Computed values

According to DFT-r2SCAN, Rb$_4$Au$_3$Cd (space group #25) has a calculated band-gap energy of 0.00 eV. According to DFT-HSE06, KAgAuBr6 (space group P1) has a calculated band-gap energy of 1.03 eV. At the DFT-HSE06 level, Na3LiMo2O8·6H2O (space group R3c) shows a calculated band-gap energy of 6.26 eV. At the DFT-HSE06 level, PmPaSe$_4$ (space group #12) (remark: 4f levels left out) shows a calculated band-gap energy of 1.82 eV. At the DFT-HSE06 level, Rb$_3$ZnO$_3$ (space group #12) shows a calculated band-gap energy of 0.96 eV. At the r2SCAN+U+rVV10 level, RbPuTiBr$_6$ (space group #9) shows a calculated band-gap energy of 0.69 eV. At the DFT-r2SCAN level, Sc$_5$Pd$_6$In (space group #71) shows a calculated band-gap energy of 0.00 eV. According to DFT-r2SCAN, LiCoUS$_3$ (space group #11) has a calculated band-gap energy of 0.31 eV. According to DFT-HSE06, Mn$_5$Si$_3$O$_{12}$ (space group #88) has a calculated band-gap energy of 2.79 eV. According to DFT-r2SCAN, Mg2NiZn3 (space group R-3m) has a calculated band-gap energy of 0.00 eV. At the DFT-HSE06 level, FrAgAu2S2 (space group C2/m) shows a calculated band-gap energy of 2.34 eV. At the DFT-r2SCAN level, CuPdOSe (space group #129) shows a calculated band-gap energy of 0.00 eV. At the DFT-HSE06 level, CuGa5Te8 (space group C2) shows a calculated band-gap energy of 0.83 eV. At the DFT-HSE06 level, Rb4TlI5 (space group Immm) shows a calculated band-gap energy of 4.13 eV. At the DFT-r2SCAN level, Lu$_3$B$_5$O$_{12}$ (space group #53) shows a calculated band-gap energy of 5.89 eV. At the r2SCAN+rVV10 level, Y$_5$TeSe$_5$ (space group #12) shows a calculated band-gap energy of 0.00 eV. At the DFT-r2SCAN level, Na$_4$WO$_5$ (space group #2) shows a calculated band-gap energy of 3.93 eV. At the DFT-HSE06 level, KNaPuBr6 (space group P-31c) shows a calculated band-gap energy of 2.19 eV. At the DFT-HSE06 level, ZrSe2Br2 (space group P-1) shows a calculated band-gap energy of 2.03 eV. According to r2SCAN+U, Mg$_{30}$ZnCoO$_{32}$ (space group #123) has a calculated band-gap energy of 3.64 eV. According to DFT-r2SCAN, AgAu$_6$Al$_2$ (space group #12) has a calculated band-gap energy of 0.00 eV. According to r2SCAN+rVV10, AlSb (space group #136) has a calculated band-gap energy of 1.07 eV. Measurements on AlSb (F-43m) find a band gap of 1.6 eV (300 K). According to DFT-r2SCAN, Ca$_2$Pt$_3$Ge (space group #166) has a calculated band-gap energy of 0.00 eV. At the DFT-HSE06 level, Ba$_2$CeTa$_2$N$_6$ (space group #139) shows a calculated band-gap energy of 1.63 eV. At the DFT-HSE06 level, U$_2$VS$_6$ (space group #14) shows a calculated band-gap energy of 0.17 eV. At the DFT-r2SCAN level, Mg2ScTi3S8 (space group R-3m) shows a calculated band-gap energy of 0.00 eV. At the DFT-HSE06 level, SrPd$_2$Bi$_2$ (space group #129) shows a calculated band-gap energy of 0.00 eV. Experiment gives it a band gap of 0 eV (CaBe2Ge2 type, a metal, no gap). According to DFT-HSE06, Ga(SeH)Se (space group Pna21) has a calculated band-gap energy of 2.79 eV. According to DFT-HSE06, SrUO$_2$(SeO$_3$)$_2$ (space group #2) has a calculated band-gap energy of 3.77 eV. At the DFT-HSE06 level, La$_6$GeSe$_3$S$_2$ (space group #12) shows a calculated band-gap energy of 0.00 eV. According to DFT-HSE06, Mg$_2$Ni$_3$Ge (space group #166) has a calculated band-gap energy of 0.00 eV. At the DFT-HSE06 level, Ga$_5$As$_3$S$_3$ (space group #25) shows a calculated band-gap energy of 1.71 eV.